Calculated properties

compound & space group & case & method & remark & result & experiment \\
\hline
KSbSe2 & P2/c & (001) surface, 6.3 Å film & DFT (r2SCAN) & doubtful: it includes the strain energy of another functional's geometry & surface energy σ 0.13 J/m² & - \\
Au3Li & Pm-3m & (111) surface, 11.5 Å film & DFT (PBE) & doubtful & DOS within ~0.2 eV of EF 0.329 states/eV per atom & - \\
HfSnGe2O8 & I-4 & neutral Sn-on-Ge antisite (site 1 of 2), 24-atom cell & PBE0 & - & calculated largest Eg near the Fermi energy 4.722 eV; calculated gap between the highest occupied and lowest unoccupied levels 4.722 eV & - \\
3R-WS2 & - & two-dimensional crystal, 1 layer & DFT-LDA & doubtful & hole effective mass mh* harmonically averaged over directions 0.370 m₀ & - \\
tetragonal Sn2GeSi & #115 & - & DFT (PBEsol) & - & bulk elastic modulus 56 GPa & - \\
monoclinic Pb3Sn2S2Te3 & #5 & - & DFT (PBEsol) & - & volume 29.5 Å^3/atom & - \\
monoclinic VRuCoNiSi8 & #8 & - & MACE-MPA-0 (machine-learned potential) & - & formation enthalpy -0.30 eV atom⁻¹ & - \\
orthorhombic SnSi2Ge3(100) slab & #31 & 4.0 Å film, hydrogen-capped & DFT (r2SCAN) & - & slab thickness between the outermost non-H nuclei 2.254 Å; shortest distance between non-H atoms 2.378 Å & - \\
In5P4As & Imm2 & (100) surface, 8.5 Å film & SevenNet-0 (machine-learned potential) & - & surface energy σ 0.49 J/m² & - \\
GeSSe & P-3m1 & - & r2SCAN+D3(BJ) & - & cell length a 3.500 Å; lattice constant c 12.03 Å & - \\
hexagonal KSnAs(10-10) slab & #186 & 7.1 Å film & hybrid DFT (HSE06) & - & E_vac − E_CBM 2.61 eV & - \\
monoclinic Mg3WO6 & #14 & - & MACE-MPA-0 (machine-learned potential) & - & volume 10.8 Å^3/atom & - \\
orthorhombic BiTaTe4(100) slab & #31 & 3.9 Å film & DFT (PBE) & - & calculated band gap 1.82 eV & - \\
trigonal Al2PSb(11-20) slab & #156 & 6.1 Å film & HSE06@PBE & - & ionization potential (IP) 5.47 eV & - \\
diamond (C) & - & (111) surface plane, 6.2 Å film, hydrogen-capped & DFT (r2SCAN) & - & E_vac − E_CBM 0.56 eV & - \\
orthorhombic Ba2SrHf3O9 & #65 & - & DFT (PBEsol) & - & formation enthalpy -3.50 eV atom⁻¹ & - \\
ZnMnTe2 & P312 & - & DFT-LDA & not the ground state & DOS within ~0.4 eV of EF 0.583 states/eV per atom; spin polarization around the Fermi energy -10.23 %; max. atomic spin moment ms 3.863 Bohr magnetons & - \\
LaNi2Si & R-3m & (11-20) surface, 6.0 Å film & DFT (PBE) & doubtful: it includes the strain energy of another functional's geometry & surface energy σ 1.41 J/m² & - \\
rhombohedral NbMoAl10 & #148 & substitutional Ga on the Al site (GaAl) (next to 9 Al and 3 Mo), 1 in 40 & DFT (PBE) & - & substitution energy E_sub 0.27 eV & - \\
rhombohedral InAl4P3As2 & #160 & neutral Al vacancy (VAl) (site 1 of 4), 40-atom cell & DFT (r2SCAN) & doubtful: the moment doesn't fit the electron count, so bands are partly filled on this k-mesh & M_tot per cell 1.224 Bohr magnetons; max. atomic spin moment ms 0.156 Bohr magnetons & - \\
orthorhombic HfTaSi & #38 & substitutional Y on the Hf site (YHf) (next to 6 Si and 4 Ta), 25% Y & DFT (PBE) & doubtful: the average over energy may be far from the value at the Fermi level itself, and can even change the other way & DOS within ~0.4 eV of EF 0.678 states/eV per atom & - \\
w-AlN(10-10) slab & - & 13.6 Å film & DFT (r2SCAN) & - & ionization potential (IP) 5.85 eV & AlN (P63mc): ionisation energy = 9.5 eV (air-exposed epitaxial film, unchanged after sputter and anneal, synchrotron ARUPS) \\
tetragonal MgZnO2(001) slab & #141 & 8.5 Å film & DFT (PBEsol) & - & mean nearest-neighbor separation 2.103 Å; z_max − z_min of the slab's atomic positions 6.493 Å; minimum interatomic distance 2.081 Å & - \\
GaP & - & film with its surfaces parallel to the (110) planes, about 10 Å thick, with As for the outermost P & DFT (PBE) & - & ionization potential (IP) 4.94 eV & - \\
monoclinic GeSiO4(001) slab & #4 & 7.1 Å film & DFT (PBE) & - & surface energy σ 1.45 J/m² & - \\
tetrataenite (NiFe) & - & - & DFT (PBE) & - & DOS within ~0.2 eV of EF 0.614 states/eV per atom; ⟨vF⟩ 4.615 10⁵ m/s; spin polarization around the Fermi energy -28.54 %; max. atomic spin moment ms 2.558 Bohr magnetons & Fe0.5Ni0.5 (alloy, Fm-3m): ordered moment = 2.6 μB (for Fe, neutron diffraction and magnetometry) \\
WSe2 & - & substitutional Mo on the W site (MoW) in a sheet, 1 in 12 & DFT (PBE) & doubtful: it includes the strain energy of another functional's geometry & substitution energy E_sub -0.40 eV & - \\
CdZnTe2 & P-4m2 & - & DFT-LDA & - & cell length a 4.382 Å; lattice constant c 6.248 Å & - \\
CoCu3 & Pm-3m & - & DFT (PBE) & - & volume 11.8 Å^3/atom & - \\
trigonal InAl2As3(11-20) slab & #156 & 6.2 Å film & DFT (PBEsol) & - & E_vac − E_CBM 4.92 eV & - \\
cubic K2NbBiO6 & #225 & substitutional Ta on the Nb site (TaNb), 1 in 4 & DFT (PBE) & - & cell length a 8.248 Å; doped-site bond distance d_avg, averaged over the 6 nearest neighbours 1.997 Å; ΔV_atom/V_atom -0.012 % & - \\
ZnI2 & - & Br substituting for I in a sheet, 1 in 24 & hybrid DFT (HSE06) & - & ionization potential (IP) 6.77 eV & - \\